DFT results

With PBEsol, we obtain for a (100)-oriented surface of vanadium(IV) oxide(R) (6.8 Å film) a work function φ of 5.73 eV. Measurements on VO2 (P21/c) find a work function of 4.81 eV.